Simulation summary

At the PBEsol on r²SCAN+rVV10 geometries level, SrTiO3 with the perovskite structure (pseudomorphic (111) layer, equibiaxial strain -0.5%, crystal symmetry P-1, pseudocubic axis convention a ≤ b ≤ c) (remark: not checked against measurements; its symmetry isn't settled) shows a mean Z*_aa(O) of -3.27 e, an average Born dynamical charge of O along b of -3.28 e and an average c-axis Born charge of oxygen of -3.29 e.